Simulation summary

Task: estimate the PBEsol+DMFT result for Cu₅Mn (space group Cmmm, No. 65) (same cell size and shape as MnNi₅).
Answer: largest paramagnetic-state d-shell local moment at long times 3.332 μB and largest instantaneous d-shell moment m_inst 3.496 μB

Task: estimate the PBEsol+DMFT result for MnNaO₂ (space group P2/c, No. 13).
Answer: largest paramagnetic-state d-shell local moment at long times 3.888 μB and largest instantaneous d-shell moment m_inst 3.968 μB

Q: What does PBEsol+DMFT give for FeCo3Ni2 (space group Cmmm)?
A: The largest paramagnetic-state d-shell local moment at long times is 2.256 μB and the largest instantaneous d-shell moment m_inst is 2.606 μB.

Task: estimate the PBEsol+DMFT result for Mn₂Zn₃Zr (space group P4/mmm, No. 123).
Answer: largest paramagnetic-state d-shell local moment at long times 3.330 μB and largest instantaneous d-shell moment m_inst 3.492 μB

Q: What does PBEsol+DMFT give for MgNi2O4 (space group Cmcm)?
A: The largest paramagnetic-state d-shell local moment at long times is 0.837 μB, the largest instantaneous d-shell moment m_inst is 1.415 μB and the quasiparticle mass renormalisation is 4.028.

Task: estimate the PBEsol+DMFT result for Co₂CrNPd (space group P4/mmm, No. 123) (+0.8% [001] uniaxial strain).
Answer: largest paramagnetic-state d-shell local moment at long times 3.177 μB and largest instantaneous d-shell moment m_inst 3.499 μB

Q: What does PBEsol+DMFT give for infinite-layer CuO₂Sr (space group P4/mmm, No. 123) (+1.5% strain along [001], no Poisson relaxation)?
A: The largest paramagnetic-state d-shell local moment at long times is 0.164 μB, the largest instantaneous d-shell moment m_inst is 0.750 μB and the quasiparticle mass renormalisation is 1.603.

Q: What does PBEsol+DMFT give for CoS₄Ti₂ (space group C2/m, No. 12)?
A: The largest paramagnetic-state d-shell local moment at long times is 0.637 μB, the largest instantaneous d-shell moment m_inst is 1.536 μB and the quasiparticle mass renormalisation is 1.777.

Task: estimate the PBEsol+DMFT result for Ag₃Al₃Ti₂ (space group Pmmm, No. 47).
Answer: largest paramagnetic-state d-shell local moment at long times 0.351 μB, largest instantaneous d-shell moment m_inst 1.731 μB and quasiparticle mass renormalisation 1.246

Q: What does PBEsol+DMFT give for Cu₂MnPt (space group P4/mmm, No. 123) (at p = 2.5 GPa)?
A: The largest paramagnetic-state d-shell local moment at long times is 3.833 μB and the largest instantaneous d-shell moment m_inst is 3.933 μB.

Q: What does PBEsol+DMFT give for CCo₂Sc (space group P6₂22, No. 180) (-1.2% [11̄00] uniaxial strain)?
A: The largest paramagnetic-state d-shell local moment at long times is 0.205 μB, the largest instantaneous d-shell moment m_inst is 1.424 μB and the quasiparticle mass renormalisation is 1.406.

Task: estimate the PBEsol+DMFT result for GeNiZr (space group Pnma, No. 62) (+2% strain along [010], no Poisson relaxation).
Answer: largest paramagnetic-state d-shell local moment at long times 0.055 μB, largest instantaneous d-shell moment m_inst 1.015 μB and quasiparticle mass renormalisation 1.187